[r2SCAN+rVV10//rev-vdW-DF2] BN adsorbed on Si-terminated tetragonal MoSi2(112) (remark: the same calculation in rev-vdW-DF2 missed its lab check): reaction energy to form it from the gases BH3, NH3 and H2 = -0.42 eV
[DFT (r2SCAN)] interstitial F in amorphous InGaZnO4, at a site where it rests at charge -1 as a fluoride ion, with F bonded to Zn at 2.11 Å, In at 2.25 Å, In at 2.26 Å, Fermi level at the conduction band minimum, against ½F2 (remark: a learned potential made the glass; not checked against measurements; one site in one model): formation energy in charge state -1 = -3.03 eV